Calculated properties

1. tetragonal beryllium diphosphide (space group P41212, no. 92): DFT-r2SCAN NLO coefficient d_powder 0.00 pm/V, largest second-harmonic generation d coefficient for all-parallel polarisations 0.00 pm/V
2. chalcopyrite CaGeN2: DFT-r2SCAN NLO coefficient d_powder 6.94 pm/V, largest second-harmonic generation d coefficient for all-parallel polarisations 9.48 pm/V, Miller's delta 0.094 pm/V
3. Ca11Si4O18S (space group I4/mmm): DFT-r2SCAN NLO coefficient d_powder 0.00 pm/V, largest second-harmonic generation d coefficient for all-parallel polarisations 0.00 pm/V
4. triclinic ZnIn2SeS3 (space group P1, no. 1): DFT-r2SCAN NLO coefficient d_powder 19.4 pm/V, largest second-harmonic generation d coefficient for all-parallel polarisations 29.7 pm/V, Miller's delta 0.163 pm/V
5. tetragonal BST 50/50 (space group I4mm, no. 107): DFT-r2SCAN NLO coefficient d_powder 11.2 pm/V, largest second-harmonic generation d coefficient for all-parallel polarisations 13.8 pm/V, Miller's delta 0.123 pm/V
6. cubic K2Pb2O3 (space group I213, no. 199): DFT-r2SCAN NLO coefficient d_powder 0.78 pm/V, largest second-harmonic generation d coefficient for all-parallel polarisations 1.06 pm/V, refraction index 2.163, Miller's delta 0.016 pm/V
7. monoclinic GaAlS3 (space group Cc, no. 9): DFT-r2SCAN NLO coefficient d_powder 5.36 pm/V, largest second-harmonic generation d coefficient for all-parallel polarisations 8.37 pm/V, Miller's delta 0.087 pm/V
8. chalcopyrite MgGeSb2: DFT-r2SCAN NLO coefficient d_powder 302 pm/V, largest second-harmonic generation d coefficient for all-parallel polarisations 413 pm/V, Miller's delta 0.174 pm/V
9. tetragonal Ag2InBSe4 (space group I-4, no. 82): DFT-r2SCAN NLO coefficient d_powder 58.1 pm/V, largest second-harmonic generation d coefficient for all-parallel polarisations 79.4 pm/V, Miller's delta 0.156 pm/V
10. monoclinic Tl2ZnI4 (space group P21, no. 4): DFT-r2SCAN NLO coefficient d_powder 4.49 pm/V, largest second-harmonic generation d coefficient for all-parallel polarisations 9.77 pm/V, Miller's delta 0.073 pm/V
11. orthorhombic strontium metagermanate (space group P212121, no. 19): DFT-r2SCAN NLO coefficient d_powder 0.32 pm/V, largest second-harmonic generation d coefficient for all-parallel polarisations 0.44 pm/V, Miller's delta 0.038 pm/V
12. monoclinic ordered Cd0.5Zn0.5S (space group Cm, no. 8): DFT-r2SCAN NLO coefficient d_powder 10.9 pm/V, largest second-harmonic generation d coefficient for all-parallel polarisations 16.4 pm/V, Miller's delta 0.119 pm/V
13. monoclinic CaYAl3O7 (space group P21, no. 4): DFT-r2SCAN NLO coefficient d_powder 0.27 pm/V, largest second-harmonic generation d coefficient for all-parallel polarisations 0.39 pm/V, Miller's delta 0.030 pm/V
14. Wadsley–Roth Nb12WO33: DFT-r2SCAN NLO coefficient d_powder 3.27 pm/V, largest second-harmonic generation d coefficient for all-parallel polarisations 6.67 pm/V, Miller's delta 0.048 pm/V
15. monoclinic Ag5ScF8 (space group C2, no. 5): DFT-r2SCAN NLO coefficient d_powder 3.42 pm/V, largest second-harmonic generation d coefficient for all-parallel polarisations 5.61 pm/V, Miller's delta 0.329 pm/V
16. type-VIII clathrate elemental silicon: DFT-r2SCAN NLO coefficient d_powder 16.1 pm/V, largest second-harmonic generation d coefficient for all-parallel polarisations 22.0 pm/V, refraction index 3.296, Miller's delta 0.017 pm/V [measured: Si (Fd-3m): refractive index = 3.44 (bulk)]